First-principles data

compound & symmetry & system & functional & result \\
\hline
SrGeOSe$_{2}$ & P2$_{1}$2$_{1}$2$_{1}$ & electrons & r²SCAN + SOC & maximum PF/τ at 300 K 5.9 ×10¹⁰ W/(m K² s); maximum PF/τ at 600 K 12 ×10¹⁰ W/(m K² s); maximum PF/τ at 900 K 18 ×10¹⁰ W/(m K² s) \\
tungstenite (tungsten disulfide) & P6$_{3}$/mmc & holes & HSE06 + SOC & (S²σ/τ)_max at T = 900 K subject to abs(S) ≥ 100 μV/K 28 ×10¹⁰ W/(m K² s) \\
BaNbSbO$_{6}$ & P$\bar{3}$1c & point defect Ti$_{Nb}$ & r²SCAN with HSE06 band edges & acceptor ionization energy (0/1−) 1.67 eV; transition level ε(0/1−) measured down from the CBM 2.54 eV \\
Ba$_{4}$Sr$_{3}$Ag & P4/mmm & - & r2SCAN meta-GGA & η$_{Q}$(Ag) 0.00 \\
Li2TlReCl8 & P-1 & - & r²SCAN+rVV10 shifted to the HSE06 gap & absorption coefficient at 589 nm from direct transitions 32 per μm \\
KNpF$_{4}$ & Cmmm & - & r2SCAN meta-GGA & computed VBM–CBM gap 1.9 eV \\
Pd$_{2}$PtAgAu$_{4}$ & P4/mmm & 197Au Mössbauer spectrum & r2SCAN meta-GGA & nuclear quadrupole splitting of Au 0.49 mm/s; EFG tensor eigenvalue V$_{zz}$ for Au 4.11 ×10²¹ V/m²; η$_{Q}$(Au) 0.84 \\
Y$_{2}$PtAuIn$_{4}$ & Amm2 & 197Au Mössbauer spectrum & r2SCAN meta-GGA & nuclear quadrupole splitting of Au 1.25 mm/s; EFG tensor eigenvalue V$_{zz}$ for Au 11.4 ×10²¹ V/m²; η$_{Q}$(Au) 0.44 \\